Simulation summary

Within EAM (force field), MoTa7 in #139 is found to have a lowest optical phonon at the zone centre (negative if imaginary) of 96.05 cm⁻¹. Within mBEEF, Pt4SeS3O16 in #44 (remark: doubtful: it includes the strain energy of another functional's geometry) is found to have a formation energy of -0.70 eV/atom.